Tetrakis(dimethylamido)hafnium adsorbed on a full inhibitor layer of acetylacetone (enol) (bound by Hacac → C5H7O2* + ½ H2; 3.4 per nm²), less one molecule per cell, on bare TiN(100) (1.78 nm² cell) was studied in optB88-vdW//r2SCAN+rVV10 (remark: not checked against measurements), where its energy of molecular adsorption, with negative values meaning bound equals -0.91 eV. Within HSE06-D3(BJ)//r2SCAN+rVV10, MoCl5 adsorbed on a full inhibitor layer of (3-aminopropyl)triethoxysilane (bound by APTES + H* → SiC7H18NO2* + C2H6O; 1.4 per nm²) on amorphous SiO2 with 4.1 OH per 100 Å² of surface (supercell area of 1.45 nm²) (remark: not checked against measurements; one patch of a glass that a learned potential made; the slab has a lower form) is found to have an energy of molecular adsorption, with negative values meaning bound of -0.81 eV.